bare W(110), tetrakis(ethylmethylamido)hafnium adsorbed on a full inhibitor layer of butanethiol (bound by BuSH → C4H9S* + ½ H2; 6.1 per nm²), less one molecule per cell,, 1.48 nm² cell, gas at 10 Pa
functional: transition-state theory on rev-vdW-DF2//r²SCAN+rVV10
remark: not checked against measurements; the reference layer relaxed to a lower form; with estimated vibrations
log10(equilibrium coverage) of the molecularly adsorbed species at 250 °C, as a fraction of sites and with reactions neglected: -11.5

a-HfO₂ with an OH site density of 6.7 sites/nm², tetrakis(dimethylamido)hafnium adsorbed on a full inhibitor layer of (3-aminopropyl)triethoxysilane (bound by APTES + H* → SiC7H18NO2* + C2H6O; 1.7 per nm²), less one molecule per cell,, 1.19 nm² supercell, gas pressure 10 Pa
functional: transition-state theory on rev-vdW-DF2//r²SCAN+rVV10
remark: not checked against measurements; one patch of a glass that a learned potential made; the reference layer relaxed to a lower form; with estimated vibrations
log10(equilibrium coverage) of the molecularly adsorbed species at 250 °C, as a fraction of sites and with reactions neglected: -6.9

clean TiN(100) surface, bis(N,N'-diisopropylacetamidinato)manganese adsorbed, 1.78 nm² supercell, gas pressure 10 Pa
functional: transition-state theory on r²SCAN+rVV10
remark: not checked against measurements
log10(equilibrium coverage) of the molecularly adsorbed species at 250 °C, as a fraction of sites and with reactions neglected: 0.0

amorphous SiO₂ with 4.1 OH per nm² after the reaction O-H* + CoCp(CO)2 → O-Co(CO)₂* + CpH, H2 adsorbed, 1.45 nm² supercell, gas pressure 10 Pa
functional: transition-state theory on ωB97M-V//r²SCAN+rVV10
remark: not checked against measurements; one patch of a glass that a learned potential made; the precursor's own reaction is doubtful; the slab has a lower form
log10(equilibrium coverage) of the molecularly adsorbed species at 250 °C, as a fraction of sites and with reactions neglected: -7.1